monoclinic HfO₂ [P2₁/c, #14], Cr dopant on a Hf site, spin magnetic moments of 3 and 4 μB in charge states -1 and -2, respectively; r2SCAN meta-GGA (remark: one vibration describes it poorly; the host also self-traps holes; from an extrapolated curve; such barriers missed their lab check, and real ones can be far lower); classical hole-capture energy barrier from the crossing of the configuration-coordinate curves, initial charge -2: 1.60 eV; E_b (Marcus), hole capture, q = -2: 0.98 eV
HfZrO₄ [Pc, #7], O vacancy defect, at an O site coordinated by 2 Hf and 2 Zr (mean distance 2.19 Å), magnetic moment 0 μB in charge state 0 and 1 μB in charge state -1, metastable configuration in charge state 0; HSE06 hybrid DFT (remark: the host also self-traps holes; such values missed their lab check); emission FWHM at 0 K for hole capture in charge state -1: 0.49 eV
amorphous InGaZnO4, O atom (bonded to 1 In and 2 Ga; 2.62 Å from the defect) at an O vacancy holding one H (charge +1; as H on metal; the missing O was bonded to 1 In, 1 Ga and 2 Zn; nearest metals Ga at 1.9 Å, In at 2.3 Å, Zn at 2.6 Å, Zn at 3.1 Å and In at 3.6 Å); r2SCAN meta-GGA (remark: not checked against measurements; a learned potential made the glass; includes a lasting rearrangement of the glass; without the cell's charged background, about 0.2 eV higher per unit of positive charge; with the core hole its sign may differ); initial-state ΔBE(O 1s) vs. the O mean in the defect-free film: 0.42 eV; initial-state O 1s core-level shift (CLS) from the same atom's binding energy in the pristine structure: 0.17 eV
the reaction cyclo[CH(O)CHCHCHCH]* → CHCHCHCH(CH)O* on Mo(111); optB88-vdW//rev-vdW-DF2 (remark: not checked against measurements); ΔE_r (each adsorbed species calculated separately): -0.02 eV